{"formula": "Ge dangling bond (backed by two Ge and one O) with P in place of the Ge near the interface of Al2O3 on Ge(001)", "case": "in the germanium, 0.8 Å away from interface 1 with Al₂O₃, top (001) face", "xc": "DFT-HSE06", "remark": "one site in one model; one charge is only metastable; this method missed its lab check", "0/-1 CTL with respect to the VBM of Ge [eV]": 1.07, "0/-2 CTL with respect to the VBM of Ge [eV]": 0.73}
{"formula": "interstitial H in the GeO₂/Ge(001) interface region", "case": "host a-GeO₂, depth from interface 1: 1.7 Å, bonded neighbors: 1 O at q = +1, 1 H at q = -1", "xc": "DFT-HSE06", "remark": "one site in one model; one charge is only metastable; the H stays a proton, with its electrons on the stack's own atoms; this method missed its lab check", "+1/0 CTL with respect to the VBM of Ge [eV]": 0.73, "thermodynamic transition level (+1/0), energy below the conduction band minimum of Ge [eV]": -0.07, "trap energy ET − EV for the +1/0 transition, with respect to the a-GeO₂ valence band [eV]": 4.23, "trap depth below the conduction band of amorphous GeO₂, +1/0 transition [eV]": 0.95}
{"formula": "Ge dangling bond (backed by two Ge and one O) with P in place of the Ge near the interface of HfO2 on Ge(001)", "case": "0.3 Å into the germanium from its lower (001) interface with HfO₂ (interface 2)", "xc": "HISS", "remark": "one site in one model; a metastable level in HSE06; includes a wider rearrangement of the stack; the same calculation in HSE06 missed its lab check", "-1/-2 CTL with respect to the VBM of Ge [eV]": 0.69}